Computed values

Compound	Symmetry	Method	Electronic DOS in a window of about ±0.4 eV centered on the Fermi energy [states/eV per atom]
orthorhombic TiAl₂	Cmmm, no. 65	BLYP	0.479